Calculated properties

AlCuAgPt in F$\bar{4}$3m, cubic was studied in MS2, where its volume equals 14 Å3/atom.
lacunar spinel GaMo$_{4}$Se$_{8}$ (+0.8% biaxial strain in the (001) plane) was studied in PBE (remark: doubtful: the smearing may have much effect on the result), where its spin polarisation in the vicinity of the Fermi level equals -29.92 % and its maximum local spin moment equals 0.237 μ_B.
Within PBE, Ti$_{2}$ZrNbO$_{8}$ in I$\bar{4}$m2, tetragonal is found to have a magnetic moment of 0.1 μ_B/atom.
wurtzite InAs (-1% biaxial strain in the (11-20) plane) was studied in PBEsol, where its strain energy per atom equals 1.784 meV/atom and its mean in-plane stress σ$_{∥}$ (positive = tensile) equals -1.006 GPa.
Within PBEsol, FeTa$_{3}$S$_{6}$ in P6$_{3}$22, hexagonal (-0.5% uniaxial strain along [0001]) is found to have a density of states within about 0.4 eV of the Fermi energy of 0.364 states/eV per atom, a spin polarisation in the vicinity of the Fermi level of 2.37 %, a maximum local spin moment of 0.374 μ_B, a strain energy per atom of 0.273 meV/atom and a σ (uniaxial, tension positive) of -0.936 GPa.
Al2PAs in P-4m2 was studied in SevenNet-l3i5+D3(BJ) (machine-learned potential), where its G$_{Hill}$ equals 36.42 GPa, its Hill-averaged Young's modulus equals 95.99 GPa, its elastic stiffness c11 equals 145.9 GPa, its elastic stiffness c12 equals 42.54 GPa, its elastic stiffness c13 equals 73.22 GPa and its elastic stiffness c33 equals 121.0 GPa.
Experiment gives CoCl2 (R-3m) a bulk modulus of 22.9 GPa. CdCl2-type CoCl2 in R-3m was studied in rVV10, where its bulk modulus B$_{0}$ equals 29 GPa.
A free-standing 2D crystal of WSeTe was studied in r2SCAN+D3(BJ) (remark: doubtful), where its E$_{vac}$ − E$_{VBM}$ equals 5.5 eV.